Simulation summary

Formula & Case & Functional & Remark & Electronic energy change from the isolated reactants to the first TS (germanium–fluorine bond formation and 2 hydrogen transfers) [kJ/mol] & Electronic energy of the adduct intermediate relative to the separated reactants [kJ/mol] & Electronic energy of the germanium–oxygen bond cleavage transition state (TS2) referenced to the infinitely separated reactants [kJ/mol] \\
\hline
Ge–O bond-breaking reaction between HF and Ge(OH)3-OH with participation of H3O⁺ under aqueous conditions & 1 M pre-complexed etchant, +3 explicit H2O, associative route & ωB97M-V/SMD//B3LYP-D4 & this method missed its lab check & -30.8 & -78.1 & -52.6 \\